Computed values

monoclinic Bi₂ZnO₄ (C2/m) / r2SCAN+rVV10 shifted to the HSE06 gap / n (λ = 589 nm, E at 40° to c): 2.34 / refractive index n at 18° from [100] (λ = 589 nm): 2.40 / RI at 589 nm (along b): 2.52
triclinic Nb₈O₃(PO₄)(P₂O₇)₇ (P1) / DFT-r2SCAN / elastic constant C24: 3.0 GPa / elastic constant C25: 4.4 GPa / elastic constant C26: 2.3 GPa / elastic constant C34: -3.8 GPa / elastic constant C35: -2.7 GPa / elastic constant C36: -4.6 GPa
monoclinic Rb₄KReO₆ (C2/m) / DFT-r2SCAN / Re–O nearest-neighbor distance: 1.89 Å / K–O nearest-neighbor distance: 2.61 Å / Rb–O nearest-neighbor distance: 2.72 Å
tetragonal CaSc₃Ga₄ (P4/mmm) / DFT-r2SCAN / bulk modulus B: 71 GPa
tetragonal Cd₄MnSe₅ (I4̄) / r2SCAN+rVV10 shifted to the HSE06 gap / ordinary index no at 589 nm (E ⊥ c): 2.71 / refractive index at 589 nm for light polarized along c: 2.72
monoclinic C₁₂H₈Cl₂N₂ (P2₁/c) / r2SCAN+rVV10 / hull distance: 391 meV/atom / cohesive energy: 5.10 eV per atom / theoretical density: 1.60 g/cm^3
orthorhombic Ni₈GeP₂ (Immm) / DFT-r2SCAN / ρλ along the worst axis: 18.1 ×10⁻¹⁶ Ω m²
SrMgPt2Sn (I-4m2) / DFT-r2SCAN / average net Bader charge per Sr atom: 1.44 e / average net Bader charge per Mg atom: 1.57 e / average net Bader charge per Pt atom: -1.64 e / average net Bader charge per Sn atom: 0.28 e
Rb2Hg2PdBr4Cl4 (C2/m) / r2SCAN+rVV10 / absolute value of the nuclear quadrupole coupling constant of chlorine: 31.8 MHz / highest-frequency Cl NQR line: 16.1 MHz
rhombohedral MgNi₂SbO₆ (R3) / r2SCAN+U / total spin moment M_spin with spin–orbit coupling (SOC): 3.00 μB per formula unit
NaZnF3 (Pnma) / DFT-HSE06 / calculated energy gap: 6.4 eV
cubic Zr₄O (Pm3̄m) / DFT-r2SCAN / elastic constant C11: 195 GPa / elastic constant C12: 98.2 GPa / elastic constant C44: 84.1 GPa